Computed values

TlSrMnBr5 (space group C2/c) was studied in HSE06, where its calculated energy gap equals 4.9 eV. Within r2SCAN, monoclinic Li<sub>2</sub>RuO<sub>3</sub> (space group C2/c) is found to have a cell volume per atom of 9 Å3/atom. Within r2SCAN, tetragonal Mn<sub>3</sub>Pd<sub>4</sub>Al (space group I4/mmm) is found to have a worst-axis resistivity scaling figure of merit ρ<sub>0</sub> × λ of 18.3 ×10⁻¹⁶ Ω m² and a transport spin polarization P<sub>t</sub> of 31 %. MnRuRhGa (space group F-43m) was studied in r2SCAN, where its reflectance dip wavelength equals 440 nm and its R at the reflectance dip equals 50 %. Within r2SCAN, orthorhombic Y<sub>2</sub>ZrNiCu<sub>2</sub>Al<sub>3</sub> (space group Amm2) is found to have a 4d orbital population per Y atom (occupied states) of 2.2, a centroid of the occupied Y 4d PDOS (E<sub>F</sub> = 0) of -2.10 eV, a 4d orbital population per Zr atom (occupied states) of 3.1, a centroid of the occupied Zr 4d PDOS (E<sub>F</sub> = 0) of -1.89 eV, a 3d orbital population per Ni atom (occupied states) of 8.9 and a centroid of the occupied Ni 3d PDOS (E<sub>F</sub> = 0) of -2.05 eV. Within r2SCAN, tetragonal MgVIr<sub>2</sub> (space group P4/mmm) is found to have a CIELAB lightness L* of 78, an a* value of 1, a color parameter b* of -1 and a chroma in the CIE L*a*b* colour space of 2. Within r2SCAN, Zr6PdAl (space group I4/mmm) is found to have a principal EFG component V<sub>zz</sub> at the Pd site of -0.03 ×10²¹ V/m², a principal EFG component V<sub>zz</sub> at the Al site of -2.06 ×10²¹ V/m², an Al-site field-gradient asymmetry parameter of 0.00, an Al NQCC (absolute value) of 7.32 MHz and a highest zero-field quadrupole resonance frequency of the Al nuclei of 2.20 MHz. Within r2SCAN+U, monoclinic BaCeCl<sub>4</sub> (space group C2/c) is found to have a calculated E<sub>g</sub> (direct) of 0.08 eV. Within r2SCAN, tetragonal Hf<sub>4</sub>TaFe<sub>5</sub> (space group P4/mmm) is found to have a mean atoms-in-molecules (AIM) basin volume for Hf of 13.8 Å3, a mean atoms-in-molecules (AIM) basin volume for Ta of 15.0 Å3 and a mean atoms-in-molecules (AIM) basin volume for Fe of 16.3 Å3. monoclinic Sm<sub>2</sub>Mo<sub>2</sub>C<sub>3</sub> (space group C2/m) was studied in r2SCAN, where its imaginary part of the interband dielectric function at 0.5 eV equals 38, its imaginary part of the interband dielectric function at 0.75 eV equals 36, its imaginary part of the interband dielectric function at 1 eV equals 24, its imaginary part of the interband dielectric function at 1.25 eV equals 17, its imaginary part of the interband dielectric function at 1.5 eV equals 16 and its imaginary part of the interband dielectric function at 2 eV equals 13. Within r2SCAN, tetragonal CoPd<sub>2</sub>Pt (space group P4/mmm) is found to have a real part of the dielectric constant at a wavelength of 633 nm of -17 and an optical dielectric constant (imaginary part, 633 nm) of 23. triclinic C<sub>16</sub>H<sub>22</sub>ORu (space group P-1) was studied in r2SCAN with spin–orbit coupling, where its valence-band spin-splitting energy equals 0.00 meV, its valence-band spin-splitting coefficient α equals 0.00 eV Å, its spin-orbit-induced spin splitting in the conduction band equals 0.00 meV and its linear spin-splitting coefficient of the conduction band equals 0.00 eV Å. Within HSE06, K2Th2S5 (space group Cmce) is found to have a calculated E<sub>g</sub> (direct) of 2.00 eV, a calculated E<sub>gap</sub> with SO coupling of 1.86 eV and a calculated spin-orbit-corrected direct band-gap energy of 1.86 eV. Sr2Ni3IrGe4 (space group P-4m2) was studied in r2SCAN, where its B<sub>0</sub> equals 95 GPa. Within r2SCAN, tetragonal Hf<sub>2</sub>TiRu<sub>3</sub> (space group P4/mmm) is found to have a DOS at E<sub>F</sub> with SOC of 0.20 per eV per atom and a cohesive energy including spin-orbit coupling of 6.67 eV/atom. La3Fe4Si4 (space group I-43m) was studied in r2SCAN, where its net magnetic moment μ equals 0.0 μB per atom.